- tin zinc oxide (SnZnO2) (R-3m, #166): rev-vdW-DF2 computed band gap 0.36 eV
- potassium niobium oxide (KNbO3) (Amm2, #38): PBE0@PBE computed band gap 4.49 eV
- NaScZr2O6 (P4/mmm): PBEsol computed band gap 1.72 eV
- PtCu4Al2 (R3m), -1.6% uniaxial strain along [0001]: PBEsol computed band gap 0.00 eV